Simulation summary

1. PtRhNiAl3 (space group I4/mmm): HISS computed E_gap 0.00 eV